Calculated properties

wurtzite AlN (space group P63mc), Ge on Al's site next to S on N's site, charge +1, spin 1/2, about Cs symmetry, nucleus: N with 3 Al at 1.88 to 1.92 Å and 1 Ge at 1.90 Å, 1.9 Å from the atom with the most spin, mean of 2 alike / r2SCAN on HSE06 geometries (remark: this charge is never the stable one) / quadrupole coupling eQVzz/h of ¹⁴N 1.70 MHz / net spin on the atom (in its Voronoi cell) 0.128 electrons